First-principles data

NbPd<sub>5</sub>Zn (space group P4/mmm) was studied in r2SCAN-L, where its DOS within ~0.4 eV of E<sub>F</sub> equals 0.259 states/eV per atom.

Within r2SCAN+SOC, a Mo<sub>Ta</sub><sup>0</sup> center in TiTaMo<sub>2</sub> (space group P4/mmm) (supercell of 32 atoms) is found to have a DOS within ~0.4 eV of E<sub>F</sub> of 1.138 states/eV per atom.

An Y<sub>Sn</sub><sup>0</sup> center (site 2 of 2) in Y<sub>8</sub>Sn<sub>5</sub>Bi (space group I-4) (supercell of 28 atoms) was studied in vdW-DF3-opt2, where its DOS within ~0.4 eV of E<sub>F</sub> equals 0.806 states/eV per atom.

An O<sub>B</sub> center in FeNiB (space group Pnma) (1-in-8 replacement) was studied in DFT (LDA), where its DOS within ~0.4 eV of E<sub>F</sub> equals 0.728 states/eV per atom, its spin polarisation near the Fermi level equals -44.95 %, its net spin magnetisation per cell equals 19.11 μ_B and its largest local magnetic moment (spin contribution) equals 2.314 μ_B.

Within DFT (PBEsol), a V<sub>Sc</sub><sup>0</sup> center (11-fold site) in Sc<sub>2</sub>Pd<sub>3</sub>Sn<sub>2</sub> (space group R3m) (supercell of 28 atoms) is found to have a DOS within ~0.4 eV of E<sub>F</sub> of 0.606 states/eV per atom.

Within DFT (PBEsol), an Ar<sub>i</sub><sup>0</sup> center in Rh<sub>2</sub>Cd<sub>5</sub> (space group Pbam) (supercell of 28 atoms) is found to have a DOS within ~0.4 eV of E<sub>F</sub> of 0.375 states/eV per atom.

Within DFT (LDA), a freestanding sheet of Ta<sub>2</sub>Te<sub>3</sub> (remark: doubtful) is found to have a DOS within ~0.4 eV of E<sub>F</sub> of 0.420 states/eV per atom.

A Eu<sub>Sr</sub> center in Sr<sub>2</sub>Ag<sub>4</sub>ZnSn<sub>3</sub> (space group C222) (1-in-6 replacement) was studied in DFT (PBEsol), where its DOS within ~0.4 eV of E<sub>F</sub> equals 0.643 states/eV per atom, its spin polarisation near the Fermi level equals 30.29 %, its net spin magnetisation per cell equals 7.076 μ_B and its largest local magnetic moment (spin contribution) equals 6.843 μ_B.

A Pb<sub>Ti</sub> center (14-fold site) in Ti<sub>2</sub>Ni (space group Fd-3m) (1-in-16 replacement) was studied in optPBE-vdW, where its DOS within ~0.4 eV of E<sub>F</sub> equals 1.416 states/eV per atom.

Within TPSS, TaNbWMo (space group Cmmm) is found to have a DOS within ~0.4 eV of E<sub>F</sub> of 0.724 states/eV per atom.

A Ni<sub>Ru</sub> center (next to 3 Ir and 9 Ru) in Ru<sub>3</sub>Ir (space group P-6m2) (1-in-27 replacement) was studied in hybrid DFT (HSE06), where its DOS within ~0.4 eV of E<sub>F</sub> equals 0.630 states/eV per atom.

AlB2-type VB2 (space group P6/mmm) was studied in DFT (LDA), where its DOS within ~0.4 eV of E<sub>F</sub> equals 0.381 states/eV per atom.

Rb<sub>2</sub>AgBr<sub>3</sub>Cl (space group Amm2) was studied in optB86b-vdW, where its DOS within ~0.4 eV of E<sub>F</sub> equals 0.336 states/eV per atom.

Within r2SCAN+SOC, a Tl<sub>In</sub> center in Ca<sub>2</sub>Au<sub>3</sub>InGa<sub>4</sub> (space group P-4m2) (1-in-4 replacement) is found to have a DOS within ~0.4 eV of E<sub>F</sub> of 0.363 states/eV per atom.

Within HISS, zeta′-Au<sub>5</sub>Sn (remark: doubtful: the k-mesh, or the interpolation on it, may be too coarse) is found to have a DOS within ~0.4 eV of E<sub>F</sub> of 0.206 states/eV per atom.

La<sub>2</sub>AgZn<sub>4</sub>Ge<sub>3</sub> (space group C222) was studied in HISS, where its DOS within ~0.4 eV of E<sub>F</sub> equals 0.192 states/eV per atom.

Within DFT (r2SCAN), a Zn<sub>Cu</sub> center in CoCuAl (space group F-43m) (1-in-8 replacement) is found to have a DOS within ~0.4 eV of E<sub>F</sub> of 0.727 states/eV per atom, a spin polarisation near the Fermi level of -45.30 % and a largest local magnetic moment (spin contribution) of 1.783 μ_B.

A V<sub>Mn</sub><sup>0</sup> center in MnPd<sub>3</sub> (space group P6<sub>3</sub>/mmc) (supercell of 24 atoms) was studied in HSE12s, where its DOS within ~0.4 eV of E<sub>F</sub> equals 0.431 states/eV per atom, its spin polarisation near the Fermi level equals -58.46 %, its net spin magnetisation per cell equals 27.45 μ_B and its largest local magnetic moment (spin contribution) equals 4.582 μ_B.

Cu<sub>3</sub>AsS<sub>4</sub> (space group P-43m) was studied in MN12-L, where its DOS within ~0.4 eV of E<sub>F</sub> equals 0.294 states/eV per atom.

Within DFT (LDA), Cu<sub>9</sub>GaAl<sub>2</sub> (space group P4/mmm) is found to have a DOS within ~0.4 eV of E<sub>F</sub> of 0.275 states/eV per atom.

Within SCAN+rVV10, a Pb<sub>Mg</sub> center in Mg<sub>3</sub>Pt<sub>3</sub>Al<sub>2</sub> (space group P6<sub>3</sub>/mcm) (1-in-12 replacement) is found to have a DOS within ~0.4 eV of E<sub>F</sub> of 0.314 states/eV per atom.

A Mg<sub>Ti</sub> center in ordered Zr<sub>0.5</sub>Ti<sub>0.5</sub>Se<sub>2</sub> (space group P2/m) (1-in-4 replacement) was studied in r2SCAN+rVV10, where its DOS within ~0.4 eV of E<sub>F</sub> equals 0.312 states/eV per atom.

A Ca<sub>Sr</sub> center (3-fold site) in Sr<sub>5</sub>Pt<sub>2</sub>Sn (space group I4/mcm) (doped with 5% calcium) was studied in HSE12, where its DOS within ~0.4 eV of E<sub>F</sub> equals 0.449 states/eV per atom.

Cd substituting for Hg (9-fold site) in CsHg (space group P-1) (1 in 16) was studied in DFT (r2SCAN), where its DOS within ~0.4 eV of E<sub>F</sub> equals 0.710 states/eV per atom.

A Rh<sub>Co</sub> center in ScMnCo<sub>2</sub>C (space group P2/m) (1-in-12 replacement) was studied in DFT (r2SCAN), where its DOS within ~0.4 eV of E<sub>F</sub> equals 0.654 states/eV per atom and its spin polarisation near the Fermi level equals -3.96 %.

Within SCAN, a neutral O vacancy (next to 1 Mn, 1 Sb and 1 Sn) in MnSn2SbO8 (space group Cmmm) (24-atom cell) is found to have a DOS within ~0.4 eV of E<sub>F</sub> of 0.034 states/eV per atom, a spin polarisation near the Fermi level of 99.68 %, a net spin magnetisation per cell of 8 μ_B and a largest local magnetic moment (spin contribution) of 3.670 μ_B.

A V<sub>Ti</sub><sup>0</sup> center (site 2 of 5) in Ti<sub>12</sub>PtIn<sub>3</sub> (space group P4/mmm) (supercell of 32 atoms) was studied in SG4, where its DOS within ~0.4 eV of E<sub>F</sub> equals 1.359 states/eV per atom.

A N<sub>O</sub> center (4-fold site) in Ti<sub>3</sub>O<sub>4</sub> (space group I4/mmm) (1-in-20 replacement) was studied in N12, where its DOS within ~0.4 eV of E<sub>F</sub> equals 0.375 states/eV per atom.

Within DFT (r2SCAN), Ba2In5AlGa2 (space group P-4m2) is found to have a DOS within ~0.4 eV of E<sub>F</sub> of 0.273 states/eV per atom and a mixing energy relative to Ba<sub>2</sub>In<sub>5</sub>Al<sub>3</sub> and Ba<sub>2</sub>In<sub>5</sub>Ga<sub>3</sub> in the P-4m2 structure of -1.851 meV per atom.

Sc<sub>2</sub>ZrTiCo<sub>4</sub> (space group P4/mmm) was studied in DFT (PBEsol) (remark: doubtful), where its DOS within ~0.4 eV of E<sub>F</sub> equals 0.861 states/eV per atom, its spin polarisation near the Fermi level equals 2.66 % and its largest local magnetic moment (spin contribution) equals 0.353 μ_B.

A Na<sub>Zr</sub> center in ZrRu<sub>3</sub>C (space group Pm-3m) (1-in-8 replacement) was studied in r2SCAN+D3(BJ), where its DOS within ~0.4 eV of E<sub>F</sub> equals 0.353 states/eV per atom.

MgSc2Au4In (space group R-3m) was studied in rev-vdW-DF2, where its DOS within ~0.4 eV of E<sub>F</sub> equals 0.475 states/eV per atom.